| crystal | case | functional | remark | result |
|---|---|---|---|---|
| amorphous In-Ga-Zn oxide (In:Ga:Zn = 1:1:2) | 10 O atoms (those within 4 Å of the defect) at an O vacancy (charge +2; the missing O was bonded to 2 In and 1 Ga; nearest metals In at 2.2 Å, Ga at 2.5 Å, In at 2.5 Å, Zn at 3.4 Å and In at 3.9 Å) | r²SCAN | not checked against measurements; a learned potential made the glass; includes a lasting rearrangement of the glass; without the cell's charged background, about 0.2 eV higher per unit of positive charge | mean initial-state O 1s binding-energy shift (relative to the same atoms without the defect) 0.13 eV |
| non-crystalline InGaZnO4 | 12 O atoms (those within 4 Å of the defect) at an O vacancy holding one H (charge +1; as H on metal; the missing O was bonded to 2 Ga and 1 Zn; nearest metals Ga at 1.8 Å, Zn at 2.0 Å, Ga at 2.8 Å, In at 2.9 Å and In at 3.4 Å) | r²SCAN | not checked against measurements; a learned potential made the glass; includes a lasting rearrangement of the glass; without the cell's charged background, about 0.2 eV higher per unit of positive charge | mean initial-state O 1s binding-energy shift (relative to the same atoms without the defect) 0.03 eV |
| non-crystalline Ga2O3 | 14 non-hydroxyl O atoms (those within 4 Å of the defect) at interstitial H (charge +1; as a hydroxyl; nearest metals Ga at 2.3 Å, Ga at 2.4 Å, Ga at 2.5 Å, Ga at 2.7 Å and Ga at 3.1 Å) | r²SCAN | not checked against measurements; a learned potential made the glass; without the cell's charged background, about 0.2 eV higher per unit of positive charge | mean initial-state O 1s binding-energy shift (relative to the same atoms without the defect) 0.17 eV |
| amorphous phase of In-Ga-Zn-O with 2:1:1 cation stoichiometry | 99 O atoms, quenched structure 7, no defects | r²SCAN | not checked against measurements; a learned potential made the glass | mean initial-state O 1s binding-energy shift (of the 4 bonded to 3 In and 1 Ga, relative to the mean of all) 0.10 eV; mean initial-state O 1s binding-energy shift (of the 11 bonded to 3 In and 1 Zn, relative to the mean of all) -0.04 eV; mean initial-state O 1s binding-energy shift (of the 7 bonded to 4 In, relative to the mean of all) 0.24 eV; mean initial-state O 1s binding-energy shift (of the 3 bonded to 1 In and 2 Ga, relative to the mean of all) 0.07 eV; mean initial-state O 1s binding-energy shift (of the 3 bonded to 1 In, 2 Ga and 1 Zn, relative to the mean of all) 0.47 eV; mean initial-state O 1s binding-energy shift (of the 10 bonded to 1 In, 1 Ga and 1 Zn, relative to the mean of all) -0.11 eV |
| amorphous ZrO2 between TiN(001) electrodes | model's 40 O atoms bonded to three Zr in the amorphous ZrO2 in a stack | PBEsol on r²SCAN geometries | atoms' shifts narrowly missed their lab check; one small model of the interface; the stack has a lower, rebuilt form; the shift's zero is unsure by a few tenths of an eV | mean initial-state O 1s binding-energy shift (relative to the mean line 3 to 5.5 Å from the metal in the amorphous ZrO2) -0.02 eV; lowest initial-state O 1s binding-energy shift (relative to the mean line 3 to 5.5 Å from the metal in the amorphous ZrO2) -0.33 eV; highest initial-state O 1s binding-energy shift (relative to the mean line 3 to 5.5 Å from the metal in the amorphous ZrO2) 0.25 eV |
| amorphous oxide of Ga and Zn in the atomic ratio 1:2 | 11 non-hydroxyl O atoms (those within 4 Å of the defect) at interstitial H (charge +1; as a hydroxyl; nearest metals Zn at 2.3 Å, Ga at 2.4 Å, Ga at 2.8 Å, Zn at 3.0 Å and Zn at 3.1 Å) | r²SCAN | not checked against measurements; a learned potential made the glass; includes a lasting rearrangement of the glass; without the cell's charged background, about 0.2 eV higher per unit of positive charge | mean initial-state O 1s binding-energy shift (relative to the same atoms without the defect) 0.07 eV |
| amorphous phase of In-Ga-Zn-O with 4:1:1 cation stoichiometry | 102 O atoms, quenched structure 4, no defects | r²SCAN | not checked against measurements; a learned potential made the glass | mean initial-state O 1s binding-energy shift (of the 11 bonded to 2 In and 1 Ga, relative to the mean of all) -0.10 eV; mean initial-state O 1s binding-energy shift (of the 3 bonded to 2 In and 2 Ga, relative to the mean of all) 0.22 eV; mean initial-state O 1s binding-energy shift (of the 15 bonded to 2 In, 1 Ga and 1 Zn, relative to the mean of all) 0.07 eV; mean initial-state O 1s binding-energy shift (of the 4 bonded to 2 In and 2 Zn, relative to the mean of all) -0.02 eV; mean initial-state O 1s binding-energy shift (of the 9 bonded to 3 In, relative to the mean of all) -0.45 eV; mean initial-state O 1s binding-energy shift (of the 15 bonded to 3 In and 1 Ga, relative to the mean of all) 0.15 eV |
| monoclinic HfO2(010) between W(110) electrodes | model's 5 O atoms bonded to two Hf and two W in the monoclinic HfO2(010) in a stack | PBEsol on r²SCAN geometries | atoms' shifts narrowly missed their lab check; one small model of the interface; the shift's zero is unsure by a few tenths of an eV | mean initial-state O 1s binding-energy shift (relative to the mean line 3 to 5.5 Å from the metal in the monoclinic HfO2(010)) 0.59 eV; lowest initial-state O 1s binding-energy shift (relative to the mean line 3 to 5.5 Å from the metal in the monoclinic HfO2(010)) 0.40 eV; highest initial-state O 1s binding-energy shift (relative to the mean line 3 to 5.5 Å from the metal in the monoclinic HfO2(010)) 0.91 eV |
| HfSiO4 on Si(001) | model's 32 O atoms bonded to two Hf and one Si in the amorphous HfSiO4 in a stack | PBEsol on HSE06 geometries | atoms' shifts narrowly missed their lab check; one small model of the interface | mean initial-state O 1s binding-energy shift (relative to the mean line inside the amorphous HfSiO4) 0.28 eV; lowest initial-state O 1s binding-energy shift (relative to the mean line inside the amorphous HfSiO4) -0.51 eV; highest initial-state O 1s binding-energy shift (relative to the mean line inside the amorphous HfSiO4) 0.98 eV |
| amorphous phase of In-Ga-Zn-O with 1:1:4 cation stoichiometry | 12 O atoms (those within 4 Å of the defect) at an O vacancy (charge 0; the missing O was bonded to 1 Ga and 2 Zn; nearest metals Zn at 1.5 Å, Ga at 1.6 Å, Zn at 1.8 Å, Zn at 3.4 Å and In at 3.6 Å) | r²SCAN | not checked against measurements; a learned potential made the glass | mean initial-state O 1s binding-energy shift (relative to the same atoms without the defect) -0.02 eV |
| amorphous In-Ga-Zn oxide (In:Ga:Zn = 1:3:6) | 20 O atoms (those within 4 Å of the defect) at an O vacancy holding one H (charge -1; as H on metal; the missing O was bonded to 2 Ga and 2 Zn; nearest metals Ga at 1.3 Å, Zn at 1.8 Å, Zn at 2.0 Å, Zn at 3.1 Å and Ga at 3.6 Å) | r²SCAN | not checked against measurements; a learned potential made the glass; metals trap two of the electrons, and in HSE06 such forms are almost never as stable as charge +1; includes a lasting rearrangement of the glass; without the cell's charged background, about 0.2 eV higher per unit of positive charge | mean initial-state O 1s binding-energy shift (relative to the same atoms without the defect) -0.07 eV |
| metal-insulator-metal stack of monoclinic (010) HfO2 with (001) TiN electrodes | model's 2 O atoms bonded to four Hf and one Ti in the monoclinic HfO2(010) in a stack | PBEsol on r²SCAN geometries | atoms' shifts narrowly missed their lab check; one small model of the interface; the stack has a lower, rebuilt form; the shift's zero is unsure by a few tenths of an eV | mean initial-state O 1s binding-energy shift (relative to the mean line 3 to 5.5 Å from the metal in the monoclinic HfO2(010)) 0.74 eV; lowest initial-state O 1s binding-energy shift (relative to the mean line 3 to 5.5 Å from the metal in the monoclinic HfO2(010)) 0.52 eV; highest initial-state O 1s binding-energy shift (relative to the mean line 3 to 5.5 Å from the metal in the monoclinic HfO2(010)) 0.96 eV |
| amorphous phase of In-Ga-Zn-O with 4:2:3 cation stoichiometry | 12 non-hydroxyl O atoms (those within 4 Å of the defect) at interstitial H (charge +1; as a hydroxyl; nearest metals Zn at 2.3 Å, Zn at 2.4 Å, Zn at 2.8 Å, In at 2.9 Å and Zn at 2.9 Å) | r²SCAN | not checked against measurements; a learned potential made the glass; without the cell's charged background, about 0.2 eV higher per unit of positive charge | mean initial-state O 1s binding-energy shift (relative to the same atoms without the defect) 0.10 eV |
| amorphous phase of In-Ga-Zn-O with 2:1:2 cation stoichiometry | 11 O atoms (those within 4 Å of the defect) at interstitial H (charge -1; as H on metal; nearest metals Ga at 1.7 Å, In at 1.9 Å, In at 3.0 Å, Ga at 3.0 Å and In at 3.2 Å) | r²SCAN | not checked against measurements; a learned potential made the glass; usually not the lowest form at this charge; without the cell's charged background, about 0.2 eV higher per unit of positive charge | mean initial-state O 1s binding-energy shift (relative to the same atoms without the defect) -0.01 eV |
| amorphous oxide of In and Ga in the atomic ratio 1:5 | 13 O atoms (those within 4 Å of the defect) at an O vacancy (charge +2; the missing O was bonded to 3 Ga; nearest metals Ga at 2.1 Å, Ga at 2.6 Å, Ga at 2.7 Å, Ga at 3.1 Å and Ga at 3.4 Å) | r²SCAN | not checked against measurements; a learned potential made the glass; includes a lasting rearrangement of the glass; without the cell's charged background, about 0.2 eV higher per unit of positive charge | mean initial-state O 1s binding-energy shift (relative to the same atoms without the defect) 0.18 eV |
| amorphous HfO2 film on amorphous InGaZnO4 | model's 2 O atoms bonded to two Hf and one In in the amorphous HfO2 in a stack | PBEsol on HSE06 geometries | atoms' shifts narrowly missed their lab check; one small model of the interface; the band offset between the layers probably has the wrong sign | mean initial-state O 1s binding-energy shift (relative to the mean line inside the amorphous InGaZnO4) -1.05 eV; lowest initial-state O 1s binding-energy shift (relative to the mean line inside the amorphous InGaZnO4) -1.25 eV; highest initial-state O 1s binding-energy shift (relative to the mean line inside the amorphous InGaZnO4) -0.86 eV |
| non-crystalline In2O3 | 13 O atoms (those within 4 Å of the defect) at an O vacancy (charge 0; the missing O was bonded to 4 In; nearest metals In at 1.6 Å, In at 1.8 Å, In at 2.2 Å, In at 2.5 Å and In at 3.6 Å) | r²SCAN | not checked against measurements; a learned potential made the glass | mean initial-state O 1s binding-energy shift (relative to the same atoms without the defect) 0.01 eV |
| amorphous oxide of In and Zn in the atomic ratio 1:1 | 10 O atoms (those within 4 Å of the defect) at interstitial H (charge -1; as H on metal; nearest metals Zn at 1.6 Å, In at 2.1 Å, In at 2.3 Å, Zn at 2.6 Å and Zn at 3.1 Å) | r²SCAN | not checked against measurements; a learned potential made the glass; usually not the lowest form at this charge; includes a lasting rearrangement of the glass; without the cell's charged background, about 0.2 eV higher per unit of positive charge | mean initial-state O 1s binding-energy shift (relative to the same atoms without the defect) 0.01 eV |
| amorphous phase of In-Ga-Zn-O with 2:3:1 cation stoichiometry | 12 non-hydroxyl O atoms (those within 4 Å of the defect) at interstitial H (charge -1; as a hydroxyl; nearest metals Ga at 2.5 Å, In at 2.5 Å, Ga at 2.6 Å, Ga at 3.0 Å and Ga at 3.0 Å) | r²SCAN | not checked against measurements; a learned potential made the glass; it may ionize in a larger cell; metals trap two of the electrons, and in HSE06 such forms are almost never as stable as charge +1; without the cell's charged background, about 0.2 eV higher per unit of positive charge | mean initial-state O 1s binding-energy shift (relative to the same atoms without the defect) -0.10 eV |
| amorphous La2O3 on amorphous HfO2 | model's 18 O atoms bonded to four Hf in the amorphous HfO2 in a stack | PBEsol on HSE06 geometries | atoms' shifts narrowly missed their lab check; one small model of the interface; includes this model's interface dipole | mean initial-state O 1s binding-energy shift (relative to the mean line inside the amorphous La2O3) 1.04 eV; lowest initial-state O 1s binding-energy shift (relative to the mean line inside the amorphous La2O3) 0.82 eV; highest initial-state O 1s binding-energy shift (relative to the mean line inside the amorphous La2O3) 1.41 eV |
| SiO2/4H-SiC(11-20) structure after nitridation | model's 60 O atoms bonded to two Si in the amorphous SiO2 in a stack | PBEsol on HSE06 geometries | atoms' shifts narrowly missed their lab check; one small model of the interface | mean initial-state O 1s binding-energy shift (relative to the mean line inside the amorphous SiO2) 0.01 eV; lowest initial-state O 1s binding-energy shift (relative to the mean line inside the amorphous SiO2) -0.22 eV; highest initial-state O 1s binding-energy shift (relative to the mean line inside the amorphous SiO2) 0.31 eV |
| amorphous phase of In-Ga-Zn-O with 2:1:3 cation stoichiometry | 13 O atoms (those within 4 Å of the defect) at an O vacancy (charge 0; the missing O was bonded to 1 In, 1 Ga and 2 Zn; nearest metals Ga at 1.7 Å, In at 1.9 Å, Zn at 2.0 Å, Zn at 2.6 Å and Ga at 2.8 Å) | r²SCAN | not checked against measurements; a learned potential made the glass; it may ionize in a larger cell | mean initial-state O 1s binding-energy shift (relative to the same atoms without the defect) -0.12 eV |
| amorphous phase of In-Ga-Zn-O with 3:1:2 cation stoichiometry | 12 non-hydroxyl O atoms (those within 4 Å of the defect) at interstitial H (charge +1; as a hydroxyl; nearest metals Zn at 2.2 Å, Ga at 2.5 Å, Ga at 2.8 Å, Zn at 2.8 Å and In at 3.0 Å) | r²SCAN | not checked against measurements; a learned potential made the glass; without the cell's charged background, about 0.2 eV higher per unit of positive charge | mean initial-state O 1s binding-energy shift (relative to the same atoms without the defect) 0.13 eV |
| amorphous Al2O3 with an orthorhombic Hf0.5Zr0.5O2(100) overlayer | model's 5 O atoms bonded to two Al, one Hf and one Zr in the amorphous Al2O3 in a stack | PBEsol on HSE06 geometries | atoms' shifts narrowly missed their lab check; one small model of the interface; the alloy is an ordered stand-in; includes this model's interface dipole | mean initial-state O 1s binding-energy shift (relative to the mean line inside the orthorhombic Hf0.5Zr0.5O2) -0.12 eV; lowest initial-state O 1s binding-energy shift (relative to the mean line inside the orthorhombic Hf0.5Zr0.5O2) -0.33 eV; highest initial-state O 1s binding-energy shift (relative to the mean line inside the orthorhombic Hf0.5Zr0.5O2) 0.38 eV |